Calculated properties

Task: estimate the r2SCAN result for intermetallic NbNi12Sn3 in P4/mmm.
Answer: states at Fermi level with spin-orbit coupling 0.23 per eV per atom

Q: What does r2SCAN+U give for CoPtO4 in P21/c?
A: The states at Fermi level with spin-orbit coupling is 0.40 per eV per atom.

Q: What does r2SCAN give for platinum aluminum germanide (Pt6AlGe) in P4/mmm?
A: The states at Fermi level with spin-orbit coupling is 0.41 per eV per atom.

Q: What does r2SCAN give for Ni4Ge3Te in Pmm2?
A: The states at Fermi level with spin-orbit coupling is 0.62 per eV per atom.

Task: estimate the r2SCAN+rVV10 result for lanthanum yttrium telluride (LaY3Te4) in Cmmm.
Answer: states at Fermi level with spin-orbit coupling 0.58 per eV per atom

Task: estimate the r2SCAN+rVV10 result for gold tin selenide (AuSn2Se4) in Cc.
Answer: states at Fermi level with spin-orbit coupling 0.24 per eV per atom

Task: estimate the r2SCAN result for intermetallic Hf2TiPd2Al5 in P4/mbm.
Answer: states at Fermi level with spin-orbit coupling 0.45 per eV per atom

Task: estimate the r2SCAN+rVV10 result for YSc2Te4 in C2/m.
Answer: states at Fermi level with spin-orbit coupling 0.51 per eV per atom

Task: estimate the r2SCAN result for intermetallic Ca3PdAu3 in C2/m.
Answer: states at Fermi level with spin-orbit coupling 0.36 per eV per atom

Task: estimate the r2SCAN result for intermetallic HfMo2Ga2 in P4/mbm.
Answer: states at Fermi level with spin-orbit coupling 0.36 per eV per atom

Q: What does r2SCAN+rVV10 give for BaRh2Bi2 in P21/m?
A: The states at Fermi level with spin-orbit coupling is 0.57 per eV per atom.

Q: What does r2SCAN give for P1 Pd8 Te2 in C2/m?
A: The states at Fermi level with spin-orbit coupling is 0.45 per eV per atom.

Q: What does r2SCAN give for Ba2 In1 O6 Te1 in Fm-3m?
A: The states at Fermi level with spin-orbit coupling is 0.10 per eV per atom.

Task: estimate the r2SCAN result for intermetallic VCo2Pt in P4/mmm.
Answer: states at Fermi level with spin-orbit coupling 0.64 per eV per atom and cohesive energy with spin-orbit coupling 5.02 eV/atom

Q: What does r2SCAN+U give for Cu1 O6 Sb1 Te1 in P-31c?
A: The states at Fermi level with spin-orbit coupling is 0.04 per eV per atom.

Task: estimate the r2SCAN result for Au3 Ge2 Sb2 in P-1.
Answer: states at Fermi level with spin-orbit coupling 0.39 per eV per atom

Q: What does r2SCAN give for intermetallic Ir6ZnGa5 in Cmmm?
A: The states at Fermi level with spin-orbit coupling is 0.11 per eV per atom.

Task: estimate the r2SCAN+rVV10 result for silver manganese telluride (Ag4Mn3Te8) in R-3m.
Answer: states at Fermi level with spin-orbit coupling 0.47 per eV per atom

Task: estimate the r2SCAN result for W4Cr in I4/m.
Answer: states at Fermi level with spin-orbit coupling 0.43 per eV per atom and cohesive energy with spin-orbit coupling 6.67 eV/atom

Q: What does r2SCAN give for sodium lithium uranium selenide (NaLi3U2Se6) in C2/m?
A: The states at Fermi level with spin-orbit coupling is 0.43 per eV per atom.

Q: What does r2SCAN+rVV10 give for CaBi3 in P-1?
A: The states at Fermi level with spin-orbit coupling is 0.29 per eV per atom.

Task: estimate the r2SCAN result for MgPt5Sb in P4/mmm.
Answer: states at Fermi level with spin-orbit coupling 0.46 per eV per atom

Q: What does r2SCAN give for SrAu2SnGe in P4/nmm?
A: The states at Fermi level with spin-orbit coupling is 0.35 per eV per atom.

Task: estimate the r2SCAN result for LaPd6Sn in P4/mmm.
Answer: states at Fermi level with spin-orbit coupling 0.24 per eV per atom